At the PBE+D3(BJ) level, Zr4Sn3HfS16 [C2/m, No. 12] shows a mean bond length at the Hf site for 6-fold coordination of 2.545 Å and a mean bond length at the Sn site for 6-fold coordination of 2.582 Å. According to DFT (PBE), Hf2SnSiO8 [P-1] has a mean bond length at the Hf site for 6-fold coordination of 2.160 Å. At the PBE+D3(BJ) level, Hf4Se3S5 [Cm, No. 8] shows a mean bond length at the Hf site for 6-fold coordination of 2.590 Å. At the PBE+D3(BJ) level, HfTiCl8 [P2] shows a mean bond length at the Hf site for 6-fold coordination of 2.478 Å and a mean bond length at the Ti site for 6-fold coordination of 2.382 Å. At the DFT (PBEsol) level, Hf2Ti3MoN6 [Cm] shows a mean bond length at the Hf site for 6-fold coordination of 2.188 Å. At the DFT (PBEsol) level, WTa2Hf2C5 [Imm2, No. 44] shows a mean bond length at the Hf site for 6-fold coordination of 2.255 Å. According to r2SCAN+D3(BJ), HfBr4 [P2/c, No. 13] has a mean bond length at the Hf site for 6-fold coordination of 2.624 Å. According to r2SCAN meta-GGA, Zr5HfCN5 [Cm, No. 8] has a mean bond length at the Hf site for 6-fold coordination of 2.275 Å and a mean bond length at the Zr site for 6-fold coordination of 2.303 Å. At the DFT (PBEsol) level, V2TiHfO8 [C222, No. 21] shows a mean bond length at the Hf site for 6-fold coordination of 2.046 Å. At the DFT (PBEsol) level, Ti2HfN3 [C2/c, No. 15] shows a mean bond length at the Hf site for 6-fold coordination of 2.178 Å. At the DFT (PBEsol) level, ZrHfO4 [P21/c, No. 14] shows a mean bond length at the Hf site for 6-fold coordination of 2.078 Å. According to DFT (PBEsol), Hf2TiVO8 [C222] has a mean bond length at the Hf site for 6-fold coordination of 2.051 Å. According to r2SCAN+D3(BJ), HfWS2Se2 [Pm, No. 6] has a mean bond length at the Hf site for 6-fold coordination of 2.592 Å. According to DFT (PBEsol), Nb6Ta4ZrHfN12 [Cm, No. 8] has a mean bond length at the Hf site for 6-fold coordination of 2.238 Å and a mean bond length at the Zr site for 6-fold coordination of 2.254 Å. At the PBE+D3(BJ) level, Zr2HfSSe5 [Cm, No. 8] shows a mean bond length at the Hf site for 6-fold coordination of 2.630 Å and a mean bond length at the Zr site for 6-fold coordination of 2.673 Å. At the DFT (PBEsol) level, ZrHf3N4 [C2/m] shows a mean bond length at the Hf site for 6-fold coordination of 2.242 Å.